Crystal  Space group  System  Theory  Remark  Result
(0001) β-Si3N4 bearing 6.0 Si-H bonds and 6.0 NH groups per nm²  -  etch step (*N)2(*NH)SiH + H2O(g) → (*N)(*NH)SiH(OH) + *NH (H2O breaking the Si-N back bond (to *N)), 1.50 nm² cell  r²SCAN+rVV10  -  ZPE(TS) − ZPE(adsorbed reactant) -0.06 eV; vibrational zero-point correction to the saddle-point energy relative to the infinitely separated reactants 0.02 eV; change in zero-point energy upon adsorption, before reaction 0.08 eV; vibrational zero-point correction to the product energy with respect to the infinitely separated reactants 0.12 eV
gas-phase dissociative electron attachment e⁻ + Zr(NH2)3(NMe2) → Zr(NH2)2(NMe2) + NH2⁻  -  -  CCSD(T)//ωB97X-D3(BJ)  not checked against measurements  thermodynamic energy threshold E_thr at 0 K 3.51 eV
Al  Fm-3m, no. 225  randomly distributed substitutional Ge on Al sites, 12.0 per 100 lattice sites  PBEsol  -  closest Ge···Ge contact 2.86 Å; shortest Ge–Al distance 2.75 Å; closest Al···Al contact 2.80 Å
gas-phase oxidative-addition pathway from Pt(CH2CHCH2)2 + CH4 to PtH(CH2CHCH2)2(CH3)  -  -  ωB97M-V//ωB97X-D3(BJ)  this method missed its lab check on activation energies  enthalpy of the singlet transition state relative to the separated reactants at 298 K 180.0 kJ/mol
a-In–Ga–Zn–O with cation ratio In:Ga:Zn = 4:1:1  -  O atom (neighbours In at 2.14 Å (which has 5 O), In at 2.20 Å (6 O), In at 2.26 Å (6 O), In at 2.27 Å (5 O); 3.6 Å from the defect) at an O vacancy (charge +2; the missing O was bonded to 3 In; nearest metals In at 2.3 Å, In at 2.4 Å, In at 2.8 Å, In at 3.6 Å and In at 3.6 Å), 1 eV broadening, energy scale calibrated to ZnO's measured peak  r²SCAN with half a core hole  such values missed their lab check; a learned potential made the glass; includes a lasting rearrangement of the glass  E_onset (O K-edge, σ = 0.25 Mb) 531.18 eV; intensity-weighted mean energy of the O K-edge absorption (528–548 eV) 538.01 eV; E_peak (O K-edge XAS, peak 1 of 2) 532.8 eV; energy of the 2nd of 2 peaks in the O K-edge XANES 537.5 eV
Al3Zr  I4/mmm, no. 139  F–vacancy defect pair (F_{i}–V_{Zr}), D023 structure  LAK + defect scattering theory  not checked against measurements  direction-averaged residual resistivity per atomic percent in the dilute limit 60.3 μΩ cm per at.%
V2N  P-31m, no. 162  Pd interstitial migration  r2SCAN  -  Bader charge on Pd at the saddle point -0.71 e; Pd magnetic moment at the saddle point 0 μ_B; transition-state relaxation volume 15.8 Å^3; closest Pd-V contact in the saddle-point configuration 2.18 Å; closest Pd-N contact in the saddle-point configuration 2.53 Å
a-GaZnO (Ga:Zn = 5:1)  -  Ga atom (bonded to 6 O; to 5 O without the defect; 3.96 Å from the defect) at interstitial H (charge -1; as H on metal; nearest metals Ga at 1.6 Å, Ga at 2.3 Å, Ga at 2.6 Å, Ga at 3.0 Å and Ga at 3.2 Å)  HSE06 on r²SCAN geometries  such values missed their lab check; a learned potential made the glass; usually not the lowest form at this charge  ⁷¹Ga C_Q -18.8 MHz